rhombohedral VLi6Se4Br3 (space group R3); r²SCAN; magnetic moment 0.00 μB per atom